Simulation summary

tetragonal GaAl2N3 (space group I-4m2), +2.4% uniaxial strain along [100] by PBEsol -> frequency of the lowest Γ-point optical mode (negative values denote imaginary frequencies) 212.9 1/cm, lattice thermal conductivity at 300 K, averaged over x, y and z 107.7 W/m-K, phonon thermal conductivity perpendicular to the c-axis at 300 K 126.6 W/m-K, mean κ_lat of the monoisotopic crystal at T = 300 K 112.2 W/m-K
rhombohedral Cd2Hg2ZnS5 (space group R3m), -0.75% biaxial strain in the (0001) plane by PBEsol -> frequency of the lowest Γ-point optical mode (negative values denote imaginary frequencies) 21.12 1/cm
Heusler MnCo2Si (space group Fm-3m), +4.5% biaxial strain in the (110) plane, other dimensions held by r2SCAN -> frequency of the lowest Γ-point optical mode (negative values denote imaginary frequencies) 222.2 1/cm
tetragonal Sr3Sc2O5S (space group P4/mmm) by r²SCAN+D3(BJ)-ATM -> frequency of the lowest Γ-point optical mode (negative values denote imaginary frequencies) 42.37 1/cm, mean clamped-ion dielectric constant 4.206, n_avg (long-wavelength limit, mean over directions) 2.051, ne − no -0.009
Au9CdIn2 (space group P-3m1) by MACE-MPA-0 (machine-learned potential) -> frequency of the lowest Γ-point optical mode (negative values denote imaginary frequencies) 34.01 1/cm
chalcopyrite CdSnP2 (space group I-42d), +2.25% shear strain between [001] and [100] by PBEsol -> frequency of the lowest Γ-point optical mode (negative values denote imaginary frequencies) 56.10 1/cm
L21 YPd2Sn by HSEsol -> frequency of the lowest Γ-point optical mode (negative values denote imaginary frequencies) 58.43 1/cm
monoclinic Al3GaO6 (space group Pc), -1% uniaxial strain along [010] by PBEsol -> frequency of the lowest Γ-point optical mode (negative values denote imaginary frequencies) 165.8 1/cm, mean clamped-ion dielectric constant 3.728, n_avg (long-wavelength limit, mean over directions) 1.931